First-principles data

According to DFT (LDA), Cd$_3$Ga$_2$SnO$_8$ (space group #8) has a mean distance from Ga to its 5 nearest neighbours of 1.936 Å. At the DFT (LDA) level, Mg$_2$Sc$_2$AlGaO$_8$ (space group #6) shows a mean distance from Ga to its 5 nearest neighbours of 1.909 Å and a mean distance from Al to its 5 nearest neighbours of 1.849 Å.